{"formula": "HfSnS2", "sg": "R-3m", "case": "(11-20) surface, 13.9 Å film", "xc": "TM", "work function [eV]": 4.22}
{"formula": "Mg4PdBi intermetallic", "case": "(001) slab, thickness ≈ 10 Å, indices referred to the ordered cell, Cd substituted for the outermost Mg", "xc": "r²SCAN", "work function [eV]": 3.84}
{"formula": "tantalum nitride (Ta4N5)", "case": "(100) slab, ~14 Å thick", "xc": "optPBE-vdW", "work function [eV]": 3.38}
{"formula": "monoclinic Mo2Rh2Pt5 intermetallic", "sg": "No. 12", "case": "(100)-oriented surface, 16.5 Å slab", "xc": "r²SCAN", "work function [eV]": 5.02}
{"formula": "monoclinic In4Bi intermetallic", "sg": "No. 12", "case": "(010)-oriented surface, 4.7 Å slab", "xc": "r²SCAN", "remark": "doubtful", "work function [eV]": 4.39}
{"formula": "hexagonal iron arsenide (Fe3As)", "sg": "No. 194", "case": "(0001)-oriented surface, 6.3 Å slab", "xc": "LDA", "work function [eV]": 4.47}
{"formula": "tetragonal molybdenum nickel silicide (MoNi2Si2)", "sg": "No. 127", "case": "(100)-oriented surface, 10.1 Å slab", "xc": "HSE06", "work function [eV]": 5.26}
{"formula": "AuSnBi", "sg": "P3m1", "case": "(11-20) surface, 10.5 Å film", "xc": "r²SCAN", "work function [eV]": 4.22}
{"formula": "hexagonal Ba3Ca intermetallic", "sg": "No. 187", "case": "(11-20)-oriented surface, 8.4 Å slab", "xc": "WC", "remark": "doubtful: a label or description may not fit the structure that was computed", "work function [eV]": 2.34}
{"formula": "rhombohedral barium palladium germanide (BaPd2Ge)", "sg": "No. 166", "case": "(11-20)-oriented surface, 13.1 Å slab", "xc": "r²SCAN", "work function [eV]": 3.04}
{"formula": "tetragonal Rh5Cu intermetallic", "sg": "No. 123", "case": "(110)-oriented surface, 7.6 Å slab", "xc": "LDA", "work function [eV]": 5.42}
{"formula": "tetragonal lanthanum yttrium antimonide (La2YSb2)", "sg": "No. 127", "case": "(100)-oriented surface, 12.5 Å slab", "xc": "HSE12+SOC", "work function [eV]": 3.20}